DFT results

Formula & Symmetry & Functional & Result \\
\hline
orthorhombic Au14 Ga1 Zn1 & Cmmm, orthorhombic & r2SCAN & V/N 17 Å3/atom \\
monoclinic Pd3 Y2 Zn5 & C2/c, monoclinic & r2SCAN & E$_{f}$ -0.6 eV/atom \\